Simulation summary

the reaction Ru(acac)2(CO)2* + O* → Ru(acac)(CO)2* + CH3C(O)2CHC(CH3)O* on Ru(10-15), acac: acetylacetonate by harmonic transition-state theory on RPBE//rev-vdW-DF2 (remark: a much lower path may exist; DFT didn't follow the whole path) → log10 of the forward rate constant in s⁻¹ (200 °C, per site at unit coverages) -5.6, log10 of the forward rate constant in s⁻¹ (300 °C, per site at unit coverages) -2.4, log10 of the forward rate constant in s⁻¹ (400 °C, per site at unit coverages) -0.1, log10 of the backward rate constant in s⁻¹ (300 °C, per site at unit coverages) -15.7
the reaction Mo((CH3)3CN)(N(CH3)2)2* → Mo((CH3)3CN)(N(CH3)2)* + N(CH3)2* on Mo(321) by harmonic transition-state theory on optB88-vdW//rev-vdW-DF2 (remark: the same calculation in rev-vdW-DF2 missed its lab check on barriers) → log10 of the forward rate constant in s⁻¹ (200 °C) 10.0, log10 of the forward rate constant in s⁻¹ (300 °C) 10.5, log10 of the forward rate constant in s⁻¹ (400 °C) 10.9